At the rev-vdW-DF2 level, the surface reaction Al(CH$_{3}$)Cl_ads → Al(CH$_{3}$)_ads + Cl_ads on single-crystal Ru(0001) (remark: this method missed its lab check) shows a forward barrier E$_{a}$,fwd, referenced to the adsorbed reactant of 0.01 eV.
At the RPBE//rev-vdW-DF2 level, MoO$_{2}$Cl$_{2}$(ads) → MoO$_{2}$Cl(ads) + Cl(ads) on Mo(110) at a NH precoverage of 7.1 nm⁻² (slab cell with a surface area of 1.12 nm²) (remark: the layer rearranges into a higher form than its reference, and a lower one may exist; an adsorbed state may be short-lived; it may split as it lands; the layer has a lower arrangement that the search missed; the search may have missed a lower arrangement of the layer) shows a forward barrier E$_{a}$,fwd, referenced to the adsorbed reactant of 0.18 eV.
According to RPBE//rev-vdW-DF2, CH$_{2}$C(ads) → CHC(ads) + H(ads) on Rh(111) at a CO precoverage of 6.0 nm⁻² (slab cell with a surface area of 1.01 nm²) has a forward barrier E$_{a}$,fwd, referenced to the adsorbed reactant of 1.43 eV, an E$_{a}$,rev (from separately adsorbed products) of 0.83 eV and a transition-state energy relative to that on the clean surface, both referenced to the gas phase of 0.21 eV.
According to r2SCAN+rVV10//rev-vdW-DF2, the SiFCH$_{3}$* fragmentation step giving CH$_{3}$* + SiF* on an Ir(111) slab (remark: the same calculation in rev-vdW-DF2 missed its lab check) has a forward barrier E$_{a}$,fwd, referenced to the adsorbed reactant of 0.29 eV.
According to rev-vdW-DF2, Mo(NH$_{2}$)(HI)* → Mo(NH$_{2}$)* + HI* on the Mo/N-terminated β-Mo$_{2}$N(001) surface (remark: this method missed its lab check) has a forward barrier E$_{a}$,fwd, referenced to the adsorbed reactant of 0.35 eV.